{"formula": "BaSrCa2Sn2", "sg": "Pmn21", "xc": "r²SCAN", "calculated bandgap energy [eV]": 0.56}
{"formula": "β-As2Te3", "sg": "R-3m", "case": "+0.8% biaxial strain in the (0001) plane", "xc": "HISS", "calculated bandgap energy [eV]": 0.54, "experimental value": "unstrained As2Te3 (amorphous): optical gap 0.83 eV (298 K, Tauc gap)"}
{"formula": "rhombohedral Hg3MgS2Te2", "sg": "R3m", "case": "(0001)-plane biaxial strain: -1%", "xc": "PBEsol+D3(BJ)", "calculated bandgap energy [eV]": 0.00}
{"formula": "tetragonal CuRh3", "sg": "P4/mmm", "xc": "HSE03", "calculated bandgap energy [eV]": 0.00}